Computed values

With r2SCAN+rVV10, we obtain for the K-Ba-Hg-Bi compound KBaHgBi (F-43m, cubic) a 6s-projected electron count per Bi site in the occupied bands of 1.8, a bismuth 6s band centre (filled states only, valence band top at zero) of -9.50 eV, a 6p-projected electron count per Bi site in the occupied bands of 4.7 and a bismuth 6p band centre (filled states only, valence band top at zero) of -0.82 eV. Calculations on the Mn-Pd-In compound MnPd5In4 (P4/mmm, tetragonal) with DFT (r2SCAN) yield a 3d-projected electron count per Mn site in the occupied bands of 5.4, a barycentre of the filled part of the Mn 3d band referenced to the Fermi energy of -3.20 eV, a 4d-projected electron count per Pd site in the occupied bands of 9.4, a barycentre of the filled part of the Pd 4d band referenced to the Fermi energy of -3.33 eV, a 5s-projected electron count per In site in the occupied bands of 1.0 and a barycentre of the filled part of the In 5s band referenced to the Fermi energy of -6.75 eV. Calculations on the La-Ti-Ga compound LaTi2Ga4 (I4/mmm, tetragonal) with DFT (r2SCAN) yield a 5d-projected electron count per La site in the occupied bands of 2.4, a barycentre of the filled part of the La 5d band referenced to the Fermi energy of -2.52 eV, a 4f-projected electron count per La site in the occupied bands of 0.2, a barycentre of the filled part of the La 4f band referenced to the Fermi energy of -1.76 eV, a 3d-projected electron count per Ti site in the occupied bands of 2.9 and a barycentre of the filled part of the Ti 3d band referenced to the Fermi energy of -1.44 eV. With DFT (r2SCAN), we obtain for LaTiNbO6 (lanthanum titanium niobium oxide) (C2, monoclinic) a 5d-projected electron count per La site in the occupied bands of 1.0, a lanthanum 5d band centre (filled states only, valence band top at zero) of -2.54 eV, a 4f-projected electron count per La site in the occupied bands of 0.2, a lanthanum 4f band centre (filled states only, valence band top at zero) of -1.56 eV, a 3d-projected electron count per Ti site in the occupied bands of 1.9 and a titanium 3d band centre (filled states only, valence band top at zero) of -2.81 eV. With DFT (r2SCAN), we obtain for SrSc4 (I4/mmm) a 3d-projected electron count per Sc site in the occupied bands of 1.9 and a barycentre of the filled part of the Sc 3d band referenced to the Fermi energy of -0.90 eV. Calculations on TlIn2CrCl6 (thallium indium chromium chloride) (P2_1/c, monoclinic) with r2SCAN+U+rVV10 yield a 3d-projected electron count per Cr site in the occupied bands of 4.5, a chromium 3d band centre (filled states only, valence band top at zero) of -3.23 eV, a 3p-projected electron count per Cl site in the occupied bands of 5.4 and a chlorine 3p band centre (filled states only, valence band top at zero) of -3.16 eV. Calculations on Ba6Br2ClN3 (P-3m1, trigonal) with r2SCAN+rVV10 yield a 3p-projected electron count per Cl site in the occupied bands of 5.7 and a chlorine 3p band centre (filled states only, valence band top at zero) of -4.79 eV. Calculations on BaIr4B4 (P42/n) with DFT (r2SCAN) yield a 5p-projected electron count per Ba site in the occupied bands of 5.9, a barycentre of the filled part of the Ba 5p band referenced to the Fermi energy of -12.81 eV, a 5d-projected electron count per Ir site in the occupied bands of 7.9, a barycentre of the filled part of the Ir 5d band referenced to the Fermi energy of -3.86 eV, a 2p-projected electron count per B site in the occupied bands of 2.5 and a barycentre of the filled part of the B 2p band referenced to the Fermi energy of -5.08 eV. Calculations on Nb3Cr8Si8 (niobium chromium silicide) (Pnma, orthorhombic) with DFT (r2SCAN) yield a 4d-projected electron count per Nb site in the occupied bands of 4.5, a barycentre of the filled part of the Nb 4d band referenced to the Fermi energy of -2.89 eV, a 3d-projected electron count per Cr site in the occupied bands of 5.2, a barycentre of the filled part of the Cr 3d band referenced to the Fermi energy of -2.33 eV, a 3p-projected electron count per Si site in the occupied bands of 2.8 and a barycentre of the filled part of the Si 3p band referenced to the Fermi energy of -4.01 eV. With r2SCAN+rVV10, we obtain for C6H12N2S4 (C2/m, monoclinic) a 2p-projected electron count per C site in the occupied bands of 2.9, a carbon 2p band centre (filled states only, valence band top at zero) of -5.78 eV, a 1s-projected electron count per H site in the occupied bands of 0.6, a hydrogen 1s band centre (filled states only, valence band top at zero) of -5.84 eV, a 2p-projected electron count per N site in the occupied bands of 3.3 and a nitrogen 2p band centre (filled states only, valence band top at zero) of -4.24 eV. With r2SCAN+rVV10, we obtain for CsNaMoS4 (cesium sodium molybdenum sulfide) (P2_1/m, monoclinic) a 5p-projected electron count per Cs site in the occupied bands of 6.0, a cesium 5p band centre (filled states only, valence band top at zero) of -7.40 eV, a 4d-projected electron count per Mo site in the occupied bands of 4.9, a 3p-projected electron count per S site in the occupied bands of 4.6 and a sulfur 3p band centre (filled states only, valence band top at zero) of -1.81 eV. With r2SCAN+U, we obtain for nickel metavanadate (NiV2O6) (C2/c, monoclinic) a 3d-projected electron count per Ni site in the occupied bands of 8.1, a nickel 3d band centre (filled states only, valence band top at zero) of -2.28 eV, a 3d-projected electron count per V site in the occupied bands of 2.9, a vanadium 3d band centre (filled states only, valence band top at zero) of -3.41 eV, a 2p-projected electron count per O site in the occupied bands of 4.8 and an oxygen 2p band centre (filled states only, valence band top at zero) of -2.50 eV. With DFT (r2SCAN), we obtain for the La-V-Al compound LaV2Al20 (Fd-3m, cubic) a 3p-projected electron count per Al site in the occupied bands of 2.1 and a barycentre of the filled part of the Al 3p band referenced to the Fermi energy of -4.29 eV. With DFT (r2SCAN), we obtain for Mn3PdS6 (manganese palladium sulfide) (R-3, rhombohedral) a 3d-projected electron count per Mn site in the occupied bands of 5.3, a barycentre of the filled part of the Mn 3d band referenced to the Fermi energy of -3.77 eV, a 4d-projected electron count per Pd site in the occupied bands of 8.9, a barycentre of the filled part of the Pd 4d band referenced to the Fermi energy of -3.16 eV, a 3p-projected electron count per S site in the occupied bands of 4.6 and a barycentre of the filled part of the S 3p band referenced to the Fermi energy of -3.84 eV. With DFT (r2SCAN), we obtain for the Sc-Ag-Ga compound Sc2Ag3Ga2 (Cmmm, orthorhombic) a 4p-projected electron count per Ga site in the occupied bands of 2.5 and a barycentre of the filled part of the Ga 4p band referenced to the Fermi energy of -3.23 eV. Calculations on CaRu2Ga3 (Cmcm) with DFT (r2SCAN) yield a 4d-projected electron count per Ru site in the occupied bands of 7.6, a barycentre of the filled part of the Ru 4d band referenced to the Fermi energy of -2.10 eV, a 4s-projected electron count per Ga site in the occupied bands of 1.1, a barycentre of the filled part of the Ga 4s band referenced to the Fermi energy of -6.82 eV, a 4p-projected electron count per Ga site in the occupied bands of 2.2 and a barycentre of the filled part of the Ga 4p band referenced to the Fermi energy of -3.18 eV. With r2SCAN+rVV10, we obtain for Cs3Pb2NpSe6 (C2/m) a 5p-projected electron count per Cs site in the occupied bands of 6.0, a barycentre of the filled part of the Cs 5p band referenced to the Fermi energy of -8.50 eV, a 6s-projected electron count per Pb site in the occupied bands of 1.9, a barycentre of the filled part of the Pb 6s band referenced to the Fermi energy of -6.83 eV, a 6p-projected electron count per Pb site in the occupied bands of 1.6 and a 6d-projected electron count per Np site in the occupied bands of 2.4. Calculations on VNi2P3 (vanadium nickel phosphide) (Pmc2_1, orthorhombic) with DFT (r2SCAN) yield a 3d-projected electron count per V site in the occupied bands of 4.1, a barycentre of the filled part of the V 3d band referenced to the Fermi energy of -2.76 eV, a 3d-projected electron count per Ni site in the occupied bands of 8.8, a barycentre of the filled part of the Ni 3d band referenced to the Fermi energy of -3.15 eV, a 3p-projected electron count per P site in the occupied bands of 3.6 and a barycentre of the filled part of the P 3p band referenced to the Fermi energy of -5.15 eV. Calculations on BiCu2O2PrS2 (P4mm, tetragonal) with DFT (r2SCAN) yield a 5d-projected electron count per Pr site in the occupied bands of 1.4, a praseodymium 5d band centre (filled states only, valence band top at zero) of -4.16 eV, a 6s-projected electron count per Bi site in the occupied bands of 1.8, a bismuth 6s band centre (filled states only, valence band top at zero) of -9.80 eV, a 6p-projected electron count per Bi site in the occupied bands of 1.4 and a bismuth 6p band centre (filled states only, valence band top at zero) of -5.03 eV. Calculations on In3S4 (Fd-3m) with DFT (r2SCAN) yield a 5s-projected electron count per In site in the occupied bands of 1.1, a barycentre of the filled part of the In 5s band referenced to the Fermi energy of -7.07 eV, a 5p-projected electron count per In site in the occupied bands of 1.5, a 3p-projected electron count per S site in the occupied bands of 4.6 and a barycentre of the filled part of the S 3p band referenced to the Fermi energy of -4.52 eV. Calculations on O6TeU (P2_1/c, monoclinic) with DFT (r2SCAN) yield a 6d-projected electron count per U site in the occupied bands of 1.7, a uranium 6d band centre (filled states only, valence band top at zero) of -3.31 eV, a 5f-projected electron count per U site in the occupied bands of 2.4, a uranium 5f band centre (filled states only, valence band top at zero) of -2.15 eV, a 5s-projected electron count per Te site in the occupied bands of 0.7 and a tellurium 5s band centre (filled states only, valence band top at zero) of -9.58 eV. Calculations on Tl3AgNp2S6 (thallium silver neptunium sulfide) (C2/m, monoclinic) with r2SCAN+rVV10 yield a 6s-projected electron count per Tl site in the occupied bands of 1.9, a thallium 6s band centre (filled states only, valence band top at zero) of -4.39 eV, a 6p-projected electron count per Tl site in the occupied bands of 0.9, a 4d-projected electron count per Ag site in the occupied bands of 9.9, a silver 4d band centre (filled states only, valence band top at zero) of -3.08 eV and a 6d-projected electron count per Np site in the occupied bands of 2.3. Calculations on the Y-Co-Sn compound Y2CoSn4 (Amm2, orthorhombic) with DFT (r2SCAN) yield a 4d-projected electron count per Y site in the occupied bands of 2.2, a barycentre of the filled part of the Y 4d band referenced to the Fermi energy of -2.28 eV, a 3d-projected electron count per Co site in the occupied bands of 8.1, a barycentre of the filled part of the Co 3d band referenced to the Fermi energy of -1.62 eV, a 5s-projected electron count per Sn site in the occupied bands of 1.4 and a barycentre of the filled part of the Sn 5s band referenced to the Fermi energy of -7.67 eV. With DFT (r2SCAN), we obtain for the Pd-Ag-Zn compound Pd5Ag4Zn (P4/mmm, tetragonal) a 4d-projected electron count per Pd site in the occupied bands of 9.5, a barycentre of the filled part of the Pd 4d band referenced to the Fermi energy of -2.19 eV, a 4d-projected electron count per Ag site in the occupied bands of 9.8, a barycentre of the filled part of the Ag 4d band referenced to the Fermi energy of -4.27 eV, a 3d-projected electron count per Zn site in the occupied bands of 10 and a barycentre of the filled part of the Zn 3d band referenced to the Fermi energy of -7.17 eV.